Ti diffusion in fcc Cu along the Σ3 (111) symmetric tilt grain boundary with tilt axis [1-10] was studied in r²SCAN (remark: this method missed its lab check), where its ΔE_sub of Ti relative to the most stable Ti state there equals 0.00 eV and its relative energy of the substitutional Ti–vacancy pair on Cu sites, referenced to the most stable Ti state there equals 1.09 eV.